Calculated properties

Formula; System; Method; Remark; Binding energy E_b of the zinc 2p3/2 level with respect to the vacuum level of the surface without adsorbates (calibrated to one measured line) [eV]
ZnO(10-10) (wurtzite, clean surface); "surface Zn atom (bonded to 4 O; 1.1 Å below the adsorbate-free surface's top heavy atom) beside the adsorbed product of the step AlMe2* → AlMe* + Me* (earlier: AlMe3 monomer dissociates at its bond to Me), coverage 0.75 per nm²"; HSE06 ΔSCF on r²SCAN+rVV10 geometries; "its lab check passed, but had no case like this; its calibration, in a metal, may not carry over; the product may have lower forms"; 1026.53